Calculated properties

Compound & Method & Remark & Result \\
\hline
Al0.0625Ga0.9375P/AlAs0.0625P0.9375 on Al0.625Ga0.375P(001) & HSE06+SOC & - & electron barrier from the first layer into the second -0.537 eV; hole barrier from the first layer into the second 0.513 eV; calculated first layer's gap 2.191 eV; calculated second layer's gap 2.167 eV \\
NbSb$_2$(001) on top of GaAs(100) & r2SCAN+rVV10 with HSE06 band edges & this method failed a lab check: a barrier's change between two metals on one substrate & electron barrier 1.03 eV; hole barrier 0.28 eV \\
RuO$_2$(110) on K$_2$PdCl$_6$(100) & r2SCAN+rVV10 & - & shortest distance across 2.31 Å; interface dipole 0.56 eV \\
SrSn(010) on Si$_2$CN$_4$(100) & r2SCAN+rVV10 & - & shortest distance across 2.74 Å; interface dipole -0.58 eV \\
AuGa/AlGaN$_2$(10$\bar{1}$0) stack & DFT (r2SCAN) & - & interface energy 1.26 J/m² \\
Li(110) on MoSi2(001) (molybdenum disilicide structure) & r2SCAN+rVV10 & this method failed its lab check & work of separation 2.24 J/m²; work of adhesion (at most twice the metal's surface energy) 1.10 J/m²; contact angle 0 degrees \\
C2/c Cu6Sn5(100) on F-43m ZnSe(110) & r2SCAN+rVV10 & this method failed a lab check: work of separation & work of separation 0.65 J/m² \\
Sr0.5Pb0.5Zr0.75Hf0.25O3/LaScO3 on LaScO3(001) & a dielectric-dependent hybrid+SOC & - & hole barrier from the first layer into the second 0.824 eV; calculated first layer's gap 4.203 eV; calculated second layer's gap 6.168 eV \\